First-principles data

* clean GaN(0001̄) surface with gallium adatoms in a (2×2) arrangement, reaction Ga(CH3)3(g) → Ga(CH3)2* + CH3* (dissociative adsorption; Ga(CH3)2 goes to the N rest atom and CH3 to the Ga adatom) at an adatom and the nearest rest atom (bare Ga and bare N), 1.05 nm² surface cell: r2SCAN+rVV10 Ga-N distance at the transition state (a bond that the reaction forms) 2.00 Å, C-Ga distance at the transition state (a bond that the reaction forms) 2.37 Å, Ga-C distance at the transition state (a bond that the reaction breaks) 2.11 Å, lower bound on the transition state's imaginary frequency 190 cm-1